First-principles data

rev-vdW-DF2 gives Ir_6 supported on CH3-passivated Si(111), every top-layer Si atom capped by a single CH3 (most stable configuration found, no reaction with the surface) (remark: the same calculation in r2SCAN+rVV10 missed its lab check; a larger cell may hold a lower, longer shape; rests on an intact structure that is metastable against reacting with the surface) an energy per atom relative to the bulk metal of 3.25 eV, a binding energy per atom against free atoms (positive if bound) of 4.46 eV, an energy to split into adsorbed clusters of 4 and 2 atoms of 5.24 eV and an energy to split into adsorbed clusters of 3 and 3 atoms of 6.12 eV.